formula & symmetry & method & bulk modulus [GPa] \\
\hline
intermetallic La₂PdCu & Amm2 & PBEsol & 61 \\
calcium lead telluride (CaPbTe₂) & R3̄m & PET-OMAD-S (machine-learned potential) & 35 \\
ordered KNa₀.₂₅Li₀.₇₅S₀.₅Se₀.₅ & Fmm2 & PBEsol & 27 \\
vanadium palladium sulfide (VPdS₂) & R3̄m & PET-OMat-S (machine-learned potential) & 109 \\
NaCd2InSe3S & Cm & MACE-MPA-0+D3(BJ) (machine-learned potential) & 40 \\
ordered Ca₀.₅Sr₀.₅S₀.₅Te₀.₅ & R3m & PBEsol & 46 \\
lanthanum cobalt arsenide (LaCoAs) & I4₁md & HSE06 & 86 \\
TiPtSe₃Te & P3m1 & rVV10 & 44 \\
intermetallic Pt₂AgCu₃ & P4/mmm & MACE-MPA-0 (machine-learned potential) & 144 \\
intermetallic IrRhZnGa & F4̄3m & PBEsol & 229 \\
intermetallic Ca₂Pt₂Sn & Immm & PET-MAD-S 1.6 (machine-learned potential) & 77 \\
YGaO₂Se & P4mm & SevenNet-0 (machine-learned potential) & 85 \\
In₄BSb₅ & Imm2 & PBEsol & 48 \\
ordered Ti₂Si₀.₅Sn₀.₅ & C2/m & PBEsol & 134 \\
intermetallic Ta₃Au & Cmmm & PBEsol & 211 \\
MgCdZn2S4 & P-42m & PET-MAD-S 1.6+D3(BJ) (machine-learned potential) & 69 \\
LaScAsTe & R3m & PBEsol & 71 \\
Mg₂PbGePAs₃ & P1 & PBEsol & 53 \\
ordered In₀.₄Al₀.₆P₀.₄As₀.₆ & R3m & PBEsol & 70 \\
intermetallic Sc₃Pd₂Zn₃ & P6̄2m & PET-OMAD-S (machine-learned potential) & 92 \\
potassium sodium gold selenide (KNa₂AuSe₂) & Pnnm & PBEsol & 21 \\
intermetallic RhPt₂ & P3̄m1 & PET-OMAD-S (machine-learned potential) & 268 \\
ordered Mg₀.₄Cd₀.₂Zn₀.₄Se & R3m & PET-OMat-S (machine-learned potential) & 48 \\
AuAgSn & P4/nmm & PET-OMAD-S (machine-learned potential) & 89 \\
ordered InP₀.₅As₀.₂₅Sb₀.₂₅ & P3m1 & vdW-DF2 & 38 \\
intermetallic Ba₂AgMg & Amm2 & HSE06 & 15 \\
In4As3P & Pm-3m & PBEsol & 73 \\
calcium hafnium nitride (CaHfN₂) & P4/nmm & HSE06 & 128 \\
intermetallic V₂Ru₃Zn & P4/mmm & HSE06 & 243 \\
LaScAuSi2 & I-4m2 & PET-MAD-S 1.6 (machine-learned potential) & 83 \\
intermetallic NbNi₂Al & P4/mmm & SevenNet-0 (machine-learned potential) & 190 \\
intermetallic Zr₅Zn & P4/mmm & MACE-MPA-0 (machine-learned potential) & 91 \\